When Si-site Sb in Si2CO6 (C2) (with 25% antimony) is calculated with r2SCAN, the net spin moment of the cell is 1 μB and the largest spin moment on one atom is 0.175 μB. When Si-site Ga (site 2 of 2) in HfSiC2 (P3m1) (sublattice concentration 1/8) is calculated with revPBE (remark: doubtful: the moment doesn't fit the electron count, so bands are partly filled on this k-mesh), the net spin moment of the cell is 0.866 μB and the largest spin moment on one atom is 0.096 μB. When Cl substituting for O in NiO (R-3m) (1 in 14) is calculated with PBEsol (remark: doubtful), the net spin moment of the cell is 0.000 μB and the largest spin moment on one atom is 1.250 μB. When Ga-site Co in luzonite-type InGa3P4 (P-43m) (sublattice concentration 1/12) is calculated with PBEsol, the net spin moment of the cell is 2 μB and the largest spin moment on one atom is 1.232 μB.